DFT results

- AlInMgSiO6 in P2_1, monoclinic: r²SCAN enthalpy of formation -2.69 eV/atom
- Ti2Cs2O5 (001) in C2/m, monoclinic: r²SCAN ionization energy 4.65 eV
- La2MgSiO6 in R-3: HSE06 calculated E_g 5.41 eV
- Tc4Cr4Mo4Si23 in P1, triclinic: HSE06 calculated minimum direct band gap 0.90 eV, calculated electronic band gap E_g with SOC included 0.67 eV
- MoMgO4 in P-1, triclinic: r²SCAN mass density 4.68 g cm⁻³, cohesion energy 5.60 eV/atom
- PtCs2Ge2 in P-1, triclinic: r2SCAN+rVV10 calculated E_g 0.00 eV
- ordered MgSe0.75S0.25 in P-43m, cubic, neutral vacancy on the Mg sublattice: r2SCAN+rVV10 change in total supercell magnetisation on introducing a vacancy 2 Bohr magnetons
- Ni (100) in Fm-3m, cubic: r²SCAN surface formation energy 2.56 J/m² [lab value: Ni (fcc, Fm-3m): mean surface energy 1.8 J/m²]
- Sn4Co7Zr4 in I-42m, tetragonal, elements: metals: r²SCAN (remark: another defect is cheaper) minimum anti-site pair energy 2.85 eV
- CuLuO2 in R-3m, rhombohedral: r²SCAN mass density 7.76 g cm⁻³, E_hull (compound itself excluded from the hull) 31 meV atom⁻¹, cohesion energy 6.05 eV/atom
- Co9Fe12Ge2C6 in Fm-3m, cubic: PBEsol calculated E_g 0.00 eV
- HfAg3LiTe4 in P-43m, cubic: r2SCAN+rVV10 mass density 6.33 g cm⁻³, E_hull (compound itself excluded from the hull) 33 meV atom⁻¹, cohesion energy 3.61 eV/atom
- GaPtHf in P-62c, hexagonal: r²SCAN modulus of rigidity (G) 87 GPa, Young modulus 226 GPa
- IrSbPS4Br3 in P-1: HSE06 calculated minimum direct band gap 2.65 eV
- GaZn2CuNi2 (110) in P4/mmm, tetragonal, nonmagnetic calculation: r²SCAN surface formation energy 1.44 J/m²
- monoclinic WZnSr2O6: r2SCAN+rVV10 modulus of rigidity (G) 61 GPa, Young modulus 162 GPa
- HgBaTe2 (101) in P2_1/c, monoclinic: r2SCAN+rVV10 surface formation energy 0.38 J/m²
- Cd3Zn7Al4Se15 in P1, neutral Cd vacancy, Cd-rich: r²SCAN energy of formation 0.30 eV
- SmK2P2S7 in C2, monoclinic: r2SCAN+rVV10 (remark: 4f moments left out) magnetic moment 0.00 Bohr magnetons per atom
- CdCa3O4 in I4/mmm, tetragonal: r2SCAN+rVV10 enthalpy of formation -2.80 eV/atom
- Li3Ti3Ta5Ir8Si8 in R3m: r²SCAN average volume per atom 15.5 A^3/atom
- Ce2Si2S7 in P-1, triclinic: r²SCAN (remark: the magnetic order is undecided) magnetic moment 0.00 Bohr magnetons per atom
- ordered Li2MgGe0.5Si1.5Te2S4 in P1, triclinic: r2SCANh average volume per atom 24.1 A^3/atom
- PbPt3Sb2 in Cmcm, orthorhombic: r²SCAN modulus of rigidity (G) 34 GPa, Young modulus 94 GPa
- Hf7O16C in P2_1, monoclinic: r²SCAN mass density 9.19 g cm⁻³, E_hull (compound itself excluded from the hull) 43 meV atom⁻¹, cohesion energy 7.52 eV/atom
- BiAl2O3F3 in P31m: r2SCAN+rVV10 magnetic moment 0.00 Bohr magnetons per atom
- GdCd11AsO8S3 in P1: r²SCAN enthalpy of formation -1.14 eV/atom
- GaPbF5 in P2_12_12_1, orthorhombic: r²SCAN E_hull (compound itself excluded from the hull) -1 meV atom⁻¹
- AlScHgSiO6 in C2, monoclinic: DD-RSH-CAM with spin-orbit coupling calculated E_g 5.15 eV
- Ni2TaTe3 in P2_1/m, monoclinic: r2SCAN+rVV10 enthalpy of formation -0.38 eV/atom
- Cu2Y (10-11) in P6/mmm, hexagonal: r²SCAN surface formation energy 1.21 J/m²
- Ni7V16O48 in P-1: r2SCAN+U (remark: the magnetic order is undecided) magnetic moment 0.17 Bohr magnetons per atom